Calculated properties

RbCdInI4Br2 (C2) / WC (remark: doubtful: it includes the strain energy of another functional's geometry) / energy of mixing from RbCdInBr6 and RbCdInI6 in the P312 structure -0.421 meV/atom